Ru(tmm)(CO)3 adsorbed on Ru(10-11), tmm: trimethylenemethane | r2SCAN+rVV10//rev-vdW-DF2 (remark: the same calculation in rev-vdW-DF2 missed its lab check on binding energies) | harmonic free energy of adsorption at 10 Pa (200 °C): -3.57 eV | harmonic free energy of adsorption at 10 Pa (300 °C): -3.26 eV | harmonic free energy of adsorption at 10 Pa (400 °C): -2.95 eV
gas-phase dissociative electron attachment e⁻ + MoCl(NMe2) → Mo(NMe2) + Cl⁻ | r2SCAN-D4//ωB97X-D3(BJ) (remark: not checked against measurements) | thermochemical threshold energy at 0 K: 1.04 eV
m-HfO₂ (space group P21/c) with substitutional Nb at 12.5% of cation sites and N at 6.25% of anion sites, stress-free, one quasi-random Hf28Nb4O60N4 cell | r2SCAN+rVV10 | monoclinic angle: 99.4 degrees | volume per cation site: 34.02 Å³
gas-phase dissociative electron attachment e⁻ + InMe2(StBu) → InMe2⁻ + StBu | PBE0-D3(BJ)//ωB97X-D3(BJ) (remark: not checked against measurements) | thermochemical threshold energy at 0 K: 1.98 eV
hydrogen-covered (0001) face of 4H-SiC with bilayer-high surface steps, reaction SiH3(g) + H* → SiH4(g) (abstraction by a radical) at a surface C atom at a step's edge, 2.62 nm² cell | transition-state theory on ωB97M-V//r2SCAN+rVV10 with a CCSD(T) cluster correction (remark: r2SCAN+rVV10 missed its lab check on barriers; a barrierless path may exist) | log10 of the rate of crossing the barrier in s⁻¹ (from the gas at 1 Torr, per free site, 1100 °C): 2.0 | log10 of the rate of crossing the barrier in s⁻¹ (from the gas at 1 Torr, per free site, 1350 °C): 2.4 | log10 of the rate of crossing the barrier in s⁻¹ (from the gas at 1 Torr, per free site, 1600 °C): 2.8
amorphous In-Ga-Zn-O (In:Ga:Zn = 2:1:2), O atom (neighbours Ga at 1.95 Å (which has 4 O), Zn at 2.09 Å (4 O), In at 2.13 Å (5 O), In at 2.28 Å (6 O); 2.47 Å from the defect) at an O vacancy (charge +2; the missing O was bonded to 3 In; nearest metals In at 2.2 Å, In at 2.9 Å, In at 3.0 Å, Zn at 3.1 Å and Ga at 3.6 Å) | r2SCAN (remark: such values missed their lab check; a learned potential made the glass) | quadrupole coupling C_Q of ¹⁷O: 2.46 MHz | field-gradient asymmetry η: 0.87
amorphous Al₂O₃ surface with OH at an areal density of 7.2 nm⁻², C atom (bonded to 2 H and 2 C; one of 2 alike) of intact adsorbed BuOH, coverage 0.90 per nm² | HSE06 ΔSCF on r2SCAN+rVV10 geometries (remark: one small patch, and a learned potential made the glass; the surface is metastable, as it has a lower form) | core-level C 1s binding energy (from the vacuum level of the adsorbate-free surface, calibrated to one measured line): 290.41 eV
an O vacancy near the interface of amorphous SiO2 on amorphous InGaZnO4, 5.9 Å into the amorphous SiO2 from interface 2, total charge 0, reaction: Si-Si + HF → Si-F + H-Si | r2SCAN+rVV10 (remark: one path at one site in one model; may include a change elsewhere in the stack; the reactants have a lower arrangement; not checked against measurements) | forward barrier: 1.53 eV | reaction energy (final less initial state): -0.55 eV
Sc in place of Ga paired with a vacancy of N at the 180° domain wall on (21-30) in wurtzite GaN, an IDB* with a kink every 2½ cells, whose step moves those kinks, charge +1, defect at (0.333, 0.667, 0) and (-0.333, 0.333, 0) of the non-polar parent's cell, one defect per 87 Å² of wall | r2SCAN on r2SCAN+rVV10 geometries (remark: not checked against measurements; uncorrected for its images' field, which can attract the wall) | binding energy to the wall (positive if they attract): 0.463 eV | size of its energy difference between the two domains: 0.000 eV
indium monophosphide (F-43m), in biaxial tension in (100), equal strains in the plane, free along its normal | RPBE (remark: not checked against measurements) | ideal biaxial strength (first peak of the true stress): 9.67 GPa | engineering biaxial strain at the peak stress: 22 %
adsorbate-free Si(001)-(2×1), reaction SbH3(g) → SbH2* + H* (dissociative adsorption) at the two atoms of one dimer (bare Si and bare Si), 2.36 nm² cell | r2SCAN+rVV10 | Sb-Si distance at the transition state (a bond that the reaction forms): 2.60 Å | H-Si distance at the transition state (a bond that the reaction forms): 2.25 Å | Sb-H distance at the transition state (a bond that the reaction breaks): 1.80 Å | lower bound on the transition state's imaginary frequency: 776 cm-1
low-density a-InGaZnO₄ model with ρ = 4.75 g·cm⁻³, Ga atom (bonded to 4 O; 3.25 Å from the defect) at an O vacancy holding one H (charge -1; as H on metal; the missing O was bonded to 2 In and 1 Ga; nearest metals Ga at 1.7 Å, In at 1.9 Å, Ga at 3.3 Å, Zn at 3.6 Å and In at 3.7 Å) | r2SCAN (remark: such values missed their lab check; a learned potential made the glass; it may ionize in a larger cell; metals trap two of the electrons, and in HSE06 such forms are almost never as stable as charge +1; the sign means little, as η is near 1) | quadrupole coupling C_Q of ⁷¹Ga: 12.4 MHz | field-gradient asymmetry η: 0.90